{"compound": "gamma′-V₂O₅", "space_group": "Pnma", "method": "r2SCAN", "static εr": 20.9, "expt.": "V2O5 (Pmmn): static permittivity = 14"}